ZnPdSc in Cmcm by r2SCAN → a-axis resistivity at 300 K 12 μΩ-cm, ρ (I ∥ b) at 300 K 23 μΩ-cm, electrical resistivity along the c axis at 300 K 22 μΩ-cm